DFT results

Task: estimate the GGA-PBE result for mercury incorporated on the gallium sublattice (Hg_Ga) in tetragonal Hf2GaSb3 (No. 115) (substitution level 1/4).
Answer: near-Fermi-level density of states (DOS, window half-width ≈ 0.4 eV) 0.390 states/eV per atom

Task: estimate the GGA-PBE result for Pb substituting for Hf in HfZrTi2N4 (P2/m) (1 in 4).
Answer: near-Fermi-level density of states (DOS, window half-width ≈ 0.4 eV) 0.399 states/eV per atom

Q: What does GGA-PBE give for hexagonal NbCu (No. 194)?
A: The near-Fermi-level density of states (DOS, window half-width ≈ 0.4 eV) is 0.847 states/eV per atom.

Task: estimate the GGA-PBE result for Hf4AlGa (I422).
Answer: near-Fermi-level density of states (DOS, window half-width ≈ 0.4 eV) 0.964 states/eV per atom and Hf2Ga–Hf2Al mixing energy (I4/mcm endmembers as reference) -3.244 meV atom⁻¹

Q: What does GGA-PBE give for F substituting for O (next to 1 Nb) in Ba2FeNbO6 (P4/mmm) (16.7% F)?
A: The near-Fermi-level density of states (DOS, window half-width ≈ 0.4 eV) is 0.244 states/eV per atom, the degree of spin polarisation around EF is -56.38 %, the total magnetization of the cell is 3.598 Bohr magnetons and the largest atomic spin magnetic moment is 3.255 Bohr magnetons.

Q: What does r²SCAN+D3(BJ)-ATM give for rock-salt zirconium(IV) carbide (No. 225)?
A: The near-Fermi-level density of states (DOS, window half-width ≈ 0.4 eV) is 0.135 states/eV per atom, the arithmetic mean of the Voigt and Reuss shear moduli is 174.8 GPa, the modulus of elasticity (Hill average) is 420.2 GPa, the C11 is 483.8 GPa, the C12 is 110.3 GPa and the C44 is 167.3 GPa.
As measured, it has a shear modulus of 166 GPa (isotropic average), a Young's modulus of 400 GPa (B1), a C11 of 472 GPa (rock salt, single crystal), a C12 of 98.7 GPa (rock salt, single crystal) and a C44 of 159.3 GPa (rock salt, single crystal).

Q: What does GGA-PBEsol give for trigonal ZrTa2C3 (No. 164)?
A: The near-Fermi-level density of states (DOS, window half-width ≈ 0.4 eV) is 0.279 states/eV per atom.

Q: What does GGA-PBEsol give for a neutral Sn-on-Ge antisite (site 2 of 4) in SnGe4 (C2/m) (30-atom cell)?
A: The near-Fermi-level density of states (DOS, window half-width ≈ 0.4 eV) is 0.066 states/eV per atom.

Q: What does r²SCAN give for carbon incorporated on the oxygen sublattice (C_O) (4-fold site) in tetragonal KNb4O5F (No. 123) (substitution level 1/15)?
A: The near-Fermi-level density of states (DOS, window half-width ≈ 0.4 eV) is 0.292 states/eV per atom.

Q: What does GGA-PBEsol give for boron incorporated on the germanium sublattice (B_Ge) (next to 4 Ge) in trigonal SnGe2 (No. 156) (substitution level 1/16)?
A: The near-Fermi-level density of states (DOS, window half-width ≈ 0.4 eV) is 0.132 states/eV per atom.

Task: estimate the GGA-PBEsol result for a neutral sulfur antisite on the nickel site (S_Ni) in trigonal nickel sulphide (NiS) (No. 164) (36 atoms per supercell).
Answer: near-Fermi-level density of states (DOS, window half-width ≈ 0.4 eV) 0.745 states/eV per atom

Q: What does r²SCAN give for zirconium incorporated on the hafnium sublattice (Zr_Hf) in orthorhombic ordered Hf0.5Ti0.5Si2 (No. 38) (substitution level 1/9)?
A: The near-Fermi-level density of states (DOS, window half-width ≈ 0.4 eV) is 0.245 states/eV per atom.

Task: estimate the rev-vdW-DF2 result for orthorhombic TiMo2TaS8 (No. 25).
Answer: near-Fermi-level density of states (DOS, window half-width ≈ 0.4 eV) 0.487 states/eV per atom

Task: estimate the GGA-PBE result for a neutral vacancy on the osmium sublattice (V_Os) in Cr3Si-type Nb3Os (32 atoms per supercell).
Answer: near-Fermi-level density of states (DOS, window half-width ≈ 0.4 eV) 0.797 states/eV per atom

Task: estimate the r²SCAN result for S substituting for Se in CrNiSe2 (P-3m1) (1 in 18).
Answer: near-Fermi-level density of states (DOS, window half-width ≈ 0.4 eV) 0.328 states/eV per atom, degree of spin polarisation around EF 83.83 %, total magnetization of the cell 18.01 Bohr magnetons and largest atomic spin magnetic moment 3.036 Bohr magnetons

Q: What does TPSS give for sodium incorporated on the hafnium sublattice (Na_Hf) in trigonal HfTi2C3 (No. 164) (substitution level 1/4)?
A: The near-Fermi-level density of states (DOS, window half-width ≈ 0.4 eV) is 0.274 states/eV per atom.

Task: estimate the GGA-PBEsol result for a neutral vacancy on the calcium sublattice (V_Ca) in hexagonal CaCu5 (No. 191) (36 atoms per supercell).
Answer: near-Fermi-level density of states (DOS, window half-width ≈ 0.4 eV) 0.379 states/eV per atom

Q: What does GGA-PBEsol give for tetragonal Ti5C2N3 (No. 139)?
A: The near-Fermi-level density of states (DOS, window half-width ≈ 0.4 eV) is 0.331 states/eV per atom.

Task: estimate the GGA-PBEsol result for monoclinic PbSi2CGe2 (No. 8).
Answer: near-Fermi-level density of states (DOS, window half-width ≈ 0.4 eV) 0.244 states/eV per atom

Task: estimate the r²SCAN result for a neutral Ti vacancy (site 2 of 2) in NbTi3O8 (Cmmm) (24-atom cell).
Answer: near-Fermi-level density of states (DOS, window half-width ≈ 0.4 eV) 0.490 states/eV per atom

Q: What does optB88-vdW give for trigonal CoNi2Al3 (No. 164)?
A: The near-Fermi-level density of states (DOS, window half-width ≈ 0.4 eV) is 0.576 states/eV per atom.

Q: What does WC give for Fe2SnSi (P-6m2)?
A: The near-Fermi-level density of states (DOS, window half-width ≈ 0.4 eV) is 0.918 states/eV per atom, the degree of spin polarisation around EF is -58.91 % and the largest atomic spin magnetic moment is 1.128 Bohr magnetons.

Task: estimate the optB86b-vdW result for monoclinic Ta2Nb4CN2 (No. 5).
Answer: near-Fermi-level density of states (DOS, window half-width ≈ 0.4 eV) 0.355 states/eV per atom

Q: What does GGA-PBE give for L10 CuNi (P4/mmm) (remark: doubtful)?
A: The near-Fermi-level density of states (DOS, window half-width ≈ 0.4 eV) is 1.167 states/eV per atom.

Task: estimate the r²SCAN result for tetragonal VIr3 (No. 139).
Answer: near-Fermi-level density of states (DOS, window half-width ≈ 0.4 eV) 0.727 states/eV per atom

Q: What does GGA-PBEsol give for rhombohedral CdSnSb2 (No. 160)?
A: The near-Fermi-level density of states (DOS, window half-width ≈ 0.4 eV) is 0.235 states/eV per atom.

Task: estimate the PBE+D3 result for Bi substituting for Te (site 1 of 2) in Sn4SSe5Te2 (P3m1) (16.7% Bi).
Answer: near-Fermi-level density of states (DOS, window half-width ≈ 0.4 eV) 0.277 states/eV per atom

Q: What does GFN1-xTB (tight binding) give for a neutral niobium antisite on the molybdenum site (Nb_Mo) (site 2 of 3) in trigonal NbMo3S7Se (No. 156) (36 atoms per supercell) (remark: doubtful: it relaxed to a cell whose proportions differ from the given one's by over 8%)?
A: The near-Fermi-level density of states (DOS, window half-width ≈ 0.4 eV) is 0.410 states/eV per atom.

Task: estimate the r²SCAN+rVV10 result for a neutral vacancy on the nitrogen sublattice (V_N) in hexagonal tungsten mononitride (WN) (No. 186) (36 atoms per supercell).
Answer: near-Fermi-level density of states (DOS, window half-width ≈ 0.4 eV) 0.649 states/eV per atom

Q: What does GGA-PBEsol give for orthorhombic TiNbB4 (No. 71)?
A: The near-Fermi-level density of states (DOS, window half-width ≈ 0.4 eV) is 0.241 states/eV per atom, the polarization-averaged intraband plasma energy is 6.648 eV, the direction-averaged resistivity scaling figure of merit (ρ0λ) is 8.918 10⁻¹⁶ Ω m² and the TiB2–NbB2 mixing energy (P6/mmm endmembers as reference) is -16.50 meV atom⁻¹.

Task: estimate the GGA-PBEsol result for a neutral mercury self-interstitial (Hg_i) in tetragonal HgBa2CuO4 (No. 123) (32 atoms per supercell).
Answer: near-Fermi-level density of states (DOS, window half-width ≈ 0.4 eV) 0.105 states/eV per atom

Q: What does GGA-PBE give for phosphorus incorporated on the selenium sublattice (P_Se) (site 2 of 4) in hexagonal TaW3Se8 (No. 187) (doped with 4.17% phosphorus)?
A: The near-Fermi-level density of states (DOS, window half-width ≈ 0.4 eV) is 0.283 states/eV per atom.